Simulation summary

1. rock-salt NaF (space group Fm-3m): r²SCAN0 calculated E_gap 10.05 eV; vs experimental value: band gap = 12.0 eV (rock-salt, approximate)
2. antifluorite lithium telluride: r²SCAN+D3 calculated E_gap 2.90 eV